Calculated properties

Compound  Space group  Case  Method  Remark  Result
monoclinic BaSeAsPO₈  Cm, #8  -  SG4  doubtful  hole mass (harmonic mean over directions) 3.021 m_e
rhombohedral KSrBr₃  R3̄, #148  neutral missing Br atom, simulation box of 30 atoms  DFT-r2SCAN  -  net spin moment of the cell 1 μB; largest spin moment on one atom 0.059 μB
hexagonal Ta₂Mn₃Si  P6₃/mmc, #194  -  DFT-PBEsol  -  elastic constant C13 151.3 GPa; elastic constant C33 470.3 GPa; elastic constant C44 115.8 GPa; largest spin moment on one atom 1.021 μB; Poisson's ratio (Hill average) 0.292; longitudinal speed of sound in a polycrystal 5.951 km/s
monoclinic TaWMo₂N₄  C2, #5  neutral W-on-Mo antisite defect (site 2 of 2), 24-atom supercell, referenced to the pure elements  DFT-HSE06  doubtful: it includes the strain energy of another functional's geometry  defect formation energy 0.42 eV